Computed values

Q: What does PBEsol ΔSCF on r²SCAN+rVV10 geometries give for an I atom (bonded to Si, and to Ti of the surface; one of 2 alike) of intact adsorbed SiH2I2 on clean (101)-oriented anatase-type TiO2 surface (adsorbed at an areal density of 0.86/nm²) (remark: its lab check passed, but had no case like this; at best metastable, as a reacted form is lower)?
A: The core-level I 3d5/2 binding energy (from the vacuum level of the adsorbate-free surface, calibrated to one measured line) is 626.16 eV.